First-principles data

Calculations on substitutional N on an O site with added F near the amorphous Al2O3/amorphous InGaZnO4 interface (at a depth of 2.5 Å in amorphous InGaZnO4 from interface 1) with r2SCAN meta-GGA (remark: one site in one model; includes a wider rearrangement of the stack; an unsure charge correction; not checked against measurements) yield a fluorine binding energy with respect to interstitial F 6.3 Å into amorphous InGaZnO4 (positive = bound), Fermi level at the valence-band maximum of amorphous InGaZnO4 of 0.44 eV, an EB, positive when bound, relative to interstitial F 6.3 Å deep in amorphous InGaZnO4, EF at the centre of the amorphous InGaZnO4 gap of 0.44 eV and a binding energy versus interstitial F 6.3 Å into amorphous InGaZnO4, positive if bound, n-type limit with EF at the a-InGaZnO4 CBM of 0.35 eV.